Computed values

Q: What does PBE give for a (110) slab of CsCl-type ruthenium aluminide (8.5 Å thin film)?
A: The density of electronic states g(E) within roughly 0.2 eV on either side of the Fermi level is 0.910 states/eV per atom.

Q: What does LDA give for cubic CrFeCoZn in F-43m, cubic?
A: The density of electronic states g(E) within roughly 0.2 eV on either side of the Fermi level is 1.502 states/eV per atom, the average Fermi velocity is 1.063 10⁵ m/s, the degree of spin polarisation around EF is 33.44 % and the maximum atom-resolved spin moment is 2.536 μ_B.

Q: What does r²SCAN give for rhombohedral Sn₂SiC in R3m, rhombohedral?
A: The density of electronic states g(E) within roughly 0.2 eV on either side of the Fermi level is 0.165 states/eV per atom and the average Fermi velocity is 3.932 10⁵ m/s.

Task: estimate the r²SCAN result for a (11-20) slab of molybdenum monocarbide (≈7 Å thick, C → Si substitution at the outermost C sites).
Answer: density of electronic states g(E) within roughly 0.2 eV on either side of the Fermi level 0.568 states/eV per atom

Task: estimate the PBEsol result for a (010) slab of orthorhombic HfTaNbC₃ in Imm2, orthorhombic (9.0 Å thin film).
Answer: density of electronic states g(E) within roughly 0.2 eV on either side of the Fermi level 0.230 states/eV per atom

Task: estimate the r²SCAN result for a (10-10) slab of C14 Laves phase BaMg₂ (16.8 Å thin film).
Answer: density of electronic states g(E) within roughly 0.2 eV on either side of the Fermi level 0.819 states/eV per atom

Task: estimate the r²SCAN result for a (010) slab of orthorhombic cobalt ditelluride in Pnnm, orthorhombic (15.5 Å thin film).
Answer: density of electronic states g(E) within roughly 0.2 eV on either side of the Fermi level 0.471 states/eV per atom

Task: estimate the PBE result for a (010) slab of orthorhombic TaWO₄ in Cmmm, orthorhombic (14.2 Å thin film).
Answer: density of electronic states g(E) within roughly 0.2 eV on either side of the Fermi level 0.444 states/eV per atom

Q: What does PBE give for a (110) slab of orthorhombic ordered Hf₀.₅Ti₀.₅Si₂ in F222, orthorhombic (4.3 Å thin film) (remark: doubtful: the average over energy may be far from the value at the Fermi level itself, and can even change the other way)?
A: The density of electronic states g(E) within roughly 0.2 eV on either side of the Fermi level is 0.477 states/eV per atom.

Q: What does r²SCAN+D3(BJ)-ATM give for a (11-20) slab of hexagonal LuThAl₆ in P-6m2, hexagonal (12.6 Å thin film)?
A: The density of electronic states g(E) within roughly 0.2 eV on either side of the Fermi level is 0.438 states/eV per atom.

Q: What does PBE+rVV10L give for LaRu2P2 in I4/mmm?
A: The density of electronic states g(E) within roughly 0.2 eV on either side of the Fermi level is 0.495 states/eV per atom.

Q: What does PBE give for a (110) slab of tetragonal CoNiAl₂ in P4/mmm, tetragonal (6.0 Å thin film)?
A: The density of electronic states g(E) within roughly 0.2 eV on either side of the Fermi level is 0.698 states/eV per atom.

Q: What does SCC-DFTB (tight binding) give for a (0001) slab of 4H-silver (12.1 Å thin film)?
A: The density of electronic states g(E) within roughly 0.2 eV on either side of the Fermi level is 0.352 states/eV per atom.

Task: estimate the PBEsol result for a (010) slab of monoclinic Ag₂Ni₃Sn₂ in Cm, monoclinic (6.0 Å thin film).
Answer: density of electronic states g(E) within roughly 0.2 eV on either side of the Fermi level 0.721 states/eV per atom

Q: What does LDA give for the (10-10) surface of TiMoN2 in P-3m1 (9.9 Å film)?
A: The density of electronic states g(E) within roughly 0.2 eV on either side of the Fermi level is 0.447 states/eV per atom.

Task: estimate the PBEsol result for a (010) slab of orthorhombic ordered MoGe₀.₅Si₁.₅ in Amm2, orthorhombic (9.1 Å thin film).
Answer: density of electronic states g(E) within roughly 0.2 eV on either side of the Fermi level 0.478 states/eV per atom

Q: What does r²SCAN give for the (010) surface of Mn2Fe2Co in Cm (4.8 Å film)?
A: The density of electronic states g(E) within roughly 0.2 eV on either side of the Fermi level is 0.807 states/eV per atom, the degree of spin polarisation around EF is -47.31 % and the maximum atom-resolved spin moment is 3.644 μ_B.

Task: estimate the WC result for orthorhombic PdAuSn₈ in C222, orthorhombic.
Answer: density of electronic states g(E) within roughly 0.2 eV on either side of the Fermi level 0.419 states/eV per atom

Task: estimate the PBEsol result for monoclinic TiGeSi in C2/c, monoclinic.
Answer: density of electronic states g(E) within roughly 0.2 eV on either side of the Fermi level 0.360 states/eV per atom

Q: What does PBEsol give for a (001) slab of VNi₂ (≈8 Å thick, Ni → Pt substitution at the outermost Ni sites)?
A: The density of electronic states g(E) within roughly 0.2 eV on either side of the Fermi level is 1.074 states/eV per atom.

Task: estimate the PBEsol result for a (110) slab of zinc-blende indium bismuthide (12.1 Å thin film) (remark: doubtful).
Answer: density of electronic states g(E) within roughly 0.2 eV on either side of the Fermi level 0.060 states/eV per atom

Task: estimate the PBE result for the (001) surface of tetragonal WSi2 in I4/mmm (3.9 Å film).
Answer: density of electronic states g(E) within roughly 0.2 eV on either side of the Fermi level 1.099 states/eV per atom

Q: What does PBEsol give for a (11-20) slab of hexagonal LiRh in P-6m2, hexagonal (3.9 Å thin film) (remark: doubtful)?
A: The density of electronic states g(E) within roughly 0.2 eV on either side of the Fermi level is 1.252 states/eV per atom.

Q: What does PBEsol give for a (0001) slab of Ti₃Pb (ca. 10 Å thick) (remark: doubtful: a missing or small moment may come from starting with too little spin, or none)?
A: The density of electronic states g(E) within roughly 0.2 eV on either side of the Fermi level is 1.552 states/eV per atom.